Formula, System, Theory, Remark, ⁶⁷Zn quadrupolar coupling constant C_Q [MHz], EFG tensor asymmetry
amorphous InGaZnO4 of low density (5.53 g/cm³), "Zn atom (bonded to 3 O; to 4 O without the defect; 3.23 Å from the defect) at an O vacancy holding one H (charge -1; as H on metal; the missing O was bonded to 2 In and 1 Ga; nearest metals In at 1.4 Å, In at 2.1 Å, Ga at 2.7 Å, Ga at 3.2 Å and Zn at 3.2 Å)", r²SCAN, "such values missed their lab check; a learned potential made the glass; it may ionize in a larger cell; metals trap two of the electrons, and in HSE06 such forms are almost never as stable as charge +1", 50.3, 0.79